{"formula": "SiOCH model surface of methylated a-SiO2 (2.8 Si-CH3/nm², 1.4 OH/nm²)", "case": "reaction OH* + APTES → C9H22NO3Si* + H2O (APTES = (3-aminopropyl)triethoxysilane), 1.45 nm² slab cell, gas phase at 10 Pa", "xc": "transition-state theory on HSE06-D3(BJ)//r2SCAN+rVV10", "remark": "r2SCAN+rVV10 missed its lab check on sticking probabilities; one patch of a glass that a learned potential made; the slab may have a lower form; with estimated vibrations", "lg(k/s⁻¹) for the reaction starting from the adsorbed state, 250 °C": -4.9}